Calculated properties

[r²SCAN] Ca2PdP3 [P21/c]: states at the Fermi level = 0.36 per eV per atom
[r²SCAN] Ta3WMn8 [P1]: states at the Fermi level = 0.86 per eV per atom
[r²SCAN] orthorhombic SrMgIn4 [Immm, No. 71]: states at the Fermi level = 0.36 per eV per atom
[r²SCAN] orthorhombic Sc6Rh5Ga [Immm, No. 71]: states at the Fermi level = 0.46 per eV per atom